First-principles data

the barium strontium platinum iodide BaSrPtI [P2$_1$/m] was studied in WC (remark: doubtful: it includes the strain energy of another functional's geometry), where its alloy formation enthalpy from the P21/m parent compounds Sr$_2$PtI and Ba$_2$PtI equals -12.11 meV atom⁻¹.